First-principles data

Pd (001)/MgCO3 (10−14) interface
functional: r2SCAN+rVV10 with HSE06 band edges
n-type Schottky barrier height: 3.07 eV

Cu (001)/brookite-structured TiO2 (001) interface
functional: r2SCAN+rVV10
interfacial separation: 1.72 Å